First-principles data

| Crystal | Symmetry | Case | Method | Remark | Result |
|---|---|---|---|---|---|
| (0001) surface of β-Si$_{3}$N$_{4}$ with 6.0 OH and 6.0 NH groups per square nanometre | - | reaction N-H* + Hf(OiPr)4 → N-Hf(OiPr)3* + iPrOH (Hf(OiPr)4 = tetraisopropoxohafnium), in-plane cell area 1.50 nm² | ωB97M-V//r2SCAN+rVV10 | not checked against measurements; the slab has a lower form | adsorbed-product state energy with respect to the isolated reactants -1.20 eV; energy of the separated products relative to the separated reactants -0.63 eV; ΔE$_{r}$ for non-interacting reactants going to non-interacting products, with the surface annealed -0.73 eV; byproduct desorption energy, E$_{des}$ 0.57 eV |
| half-Heusler MgNiBi | F-43m | - | r2SCAN+SOC | not checked against measurements | dimensionless electron–phonon coupling λ$_{el}$-ph 0.274; electron–phonon transport coupling parameter 0.266; Allen-Dynes logarithmic average phonon frequency 14.1 meV |
| the gas-phase reaction LiCp + H2O → Li(OH) + CpH | - | - | transition-state theory on r2SCAN-D4//PBE0-D3(BJ) | not checked against measurements; the saddle lies below the separated products; the barrier from the reactants' complex may be much higher | log10 k$_{eff}$ (s⁻¹) per molecule at 100 Pa co-reactant pressure and 200 °C -1.4; log10 k$_{eff}$ (s⁻¹) per molecule at 100 Pa co-reactant pressure and 300 °C 0.2; log10 k$_{eff}$ (s⁻¹) per molecule at 100 Pa co-reactant pressure and 400 °C 1.4 |
| the reaction SiClF* → SiCl* + F* on Co/Si-terminated CoSi(100) | - | - | rev-vdW-DF2 | - | F-Si separation at the saddle point for the dissociating bond 2.09 angstrom; magnitude of the imaginary vibrational wavenumber at the saddle point, slab kept rigid 123 cm-1; net adsorbate charge at the transition state from Bader analysis -0.42 e; E$_{ZPE}$(TS) − E$_{ZPE}$(IS) -0.02 eV |
| oxygen vacancy in amorphous In–Ga–Zn–O (In:Ga:Zn = 1:3:6) | - | Δμ = 0 relative to ½O$_{2}$, E$_{F}$ = CBM, sample 5 with 154 atoms | DD-PBE0 | a learned potential made the glass; not checked against measurements | lowest defect formation energy over all sites, charge state +2 3.51 eV; lowest defect formation energy over all sites, charge state 0 2.52 eV |
| O vacancy near an interface of the HfO$_{2}$/SiO$_{2}$/Si(001) stack | - | in HfO$_{2}$ (amorphous), distance 1.6 Å to the first SiO$_{2}$–HfO$_{2}$ boundary, interface 2, site with 3-fold hafnium coordination | HSE06 | one site in one model; one charge is only metastable; the glass itself may hold the carrier; the defect moves or rebonds away from this site; this method missed its lab check; includes rebonding | total mass-weighted displacement, +1/0 19.8 amu^½ Å |
| amorphous phase of In-Ga-Zn-O with 1:4:1 cation stoichiometry | - | Ga atom (bonded to 5 O; 3.46 Å from the defect) at an O vacancy holding one H (charge -1; as H on metal; the missing O was bonded to 1 In and 2 Ga; nearest metals Ga at 1.7 Å, In at 1.8 Å, Ga at 2.3 Å, Ga at 3.2 Å and Ga at 3.3 Å) | LAK on r2SCAN geometries | such values missed their lab check; a learned potential made the glass; metals trap two of the electrons, and in HSE06 such forms are almost never as stable as charge +1 | NQCC C_Q for Ga-71 -18.0 MHz |
| amorphous In-Ga-Zn oxide (In:Ga:Zn = 2:1:1) | - | O atom (neighbours Zn at 1.99 Å (which has 4 O), In at 2.07 Å (5 O), In at 2.24 Å (6 O); 2.63 Å from the defect) at interstitial H (charge -1; as H on metal; nearest metals In at 1.7 Å, In at 2.1 Å, Zn at 2.5 Å, In at 3.2 Å and In at 3.4 Å) | HSE06 ΔSCF on r2SCAN geometries | not checked against measurements; a learned potential made the glass; usually not the lowest form at this charge; includes a lasting rearrangement of the glass; without the cell's charged background, about 0.2 eV higher per unit of positive charge | ΔBE(O 1s) relative to the O mean in the defect-free film -0.97 eV |
| W (tungsten) | Im-3m | vacancy-assisted nickel migration, substitutional on the W site, paired with V_W | r²SCAN | not checked against measurements | migration barrier in all three dimensions 1.76 eV; E$_{saddle}$,max (solute hops) − E$_{min}$ (solute–vacancy pair) 0.83 eV; E$_{b}$(solute–vacancy), with E$_{b}$ > 0 for attraction 0.27 eV |
| non-crystalline InGaZnO$_{4}$ formed by cooling at 270 kelvin per picosecond | - | Zn atom (bonded to 4 O; 2.72 Å from the defect) at interstitial H (charge -1; as a hydroxyl; nearest metals Zn at 2.6 Å, Zn at 2.7 Å, Zn at 2.8 Å, In at 2.9 Å and In at 3.3 Å) | LAK on r2SCAN geometries | such values missed their lab check; a learned potential made the glass; metals trap two of the electrons, and in HSE06 such forms are almost never as stable as charge +1; includes a lasting rearrangement of the glass | ⁶⁷Zn quadrupole coupling constant (C_Q) -20.2 MHz |
| amorphous Al$_{2}$O$_{3}$ surface with OH at an areal density of 7.2 nm⁻² | - | surface Al atom (bonded to 5 O, and to O of the adsorbate; 2.0 Å below the adsorbate-free surface's top heavy atom) beside intact adsorbed HCHO, at a coverage of 0.90/nm² | PBEsol ΔSCF on r2SCAN+rVV10 geometries | one small patch, and a learned potential made the glass; the surface is metastable, as it has a lower form; its calibration, in a metal, may not carry over; at best metastable, as a reacted form is lower | Al 2p3/2 core ionization energy (relative to the vacuum level of the surface with no adsorbate, calibrated using one experimental peak) 79.64 eV |
| isolated slab with 6 metal-atom layers built from bulk ferroelectric Pca21 Hf$_{0.5}$Zr$_{0.5}$O$_{2}$ in the (010) orientation | - | polar axis: c, cation order: alternating Hf/Zr planes, cell: 2×1, adsorbates: none | r2SCAN+rVV10 | this method missed its lab check | relative change in interlayer spacing from the bulk value for cation layers 1 and 2 (layer 1 at the surface, mean of the two faces) 3.8 %; relative change in interlayer spacing from the bulk value for cation layers 2 and 3 (layer 1 at the surface, mean of the two faces) -0.7 %; relative change in interlayer spacing from the bulk value for cation layers 3 and 4 (layer 1 at the surface, mean of the two faces) 0.5 % |
| L11 PtCu | R-3m | - | PBEsol + Boltzmann transport with electron-phonon scattering | the same calculation in r2SCAN missed its lab check on Hall coefficients for a constant mean free path; so anisotropic that a polycrystal's value can lie far from the mean | 295 K ordinary Hall coeff. (low field, B along a, − for electrons, + for holes) 0.261 ×10⁻¹⁰ m³/C; R$_{H}$ (ordinary, B → 0, B ∥ c, T = 295 K, negative if electron-like) 1.73 ×10⁻¹⁰ m³/C; orientationally averaged weak-field ordinary Hall coefficient at 295 K 0.752 ×10⁻¹⁰ m³/C; phonon-limited Hall mobility at 295 K from direction-averaged transport coefficients 24 cm²/Vs |
| cyclo-C(CH$_{2}$CH$_{3}$)CH(O)CHCHCHCH adsorbed on Ru(10-15) | - | - | optB88-vdW//rev-vdW-DF2 | the same calculation in rev-vdW-DF2 missed its lab check | ΔE$_{form}$ with CH$_{4}$, H$_{2}$O and H$_{2}$ gases as the energy reference 5.48 eV |
| gas-phase dissociative ionization e⁻ + PbMe2 → PbMe⁺ + CH3 + 2 e⁻ | - | - | B2GP-PLYP-D3(BJ)//ωB97X-D3(BJ) | not checked against measurements | E$_{th}$ (thermochemical, 0 K) 8.57 eV |
| amorphous Ta$_{2}$O$_{5}$ at a coverage of 4.7 OH/nm² after conversion of one O-H* site to O-Ru(CO)$_{3}$(tmm·H)* by Ru(tmm)(CO)$_{3}$ with no gaseous byproduct | - | H2 adsorbed, in-plane cell area 1.27 nm² | transition-state theory on HSE06-D3(BJ)//r2SCAN+rVV10 | not checked against measurements; one patch of a glass that a learned potential made; the slab has a lower form | Arrhenius activation energy for molecular desorption (250 °C) 0.23 eV; log10 of the rate constant for non-dissociative desorption in s⁻¹ at 150 °C 9.7; log10 of the rate constant for non-dissociative desorption in s⁻¹ at 250 °C 10.3; log10 of the rate constant for non-dissociative desorption in s⁻¹ at 350 °C 10.6; log10 of the rate constant for non-dissociative desorption in s⁻¹ at 450 °C 10.9 |